optB88-vdW//rev-vdW-DF2 predicts that H₂/Mo(321) (remark: the same calculation in rev-vdW-DF2 missed its lab check on binding energies) has a harmonic free energy of adsorption at 10 Pa (200 °C) of 0.55 eV, a harmonic free energy of adsorption at 10 Pa (300 °C) of 0.75 eV and a harmonic free energy of adsorption at 10 Pa (400 °C) of 0.95 eV.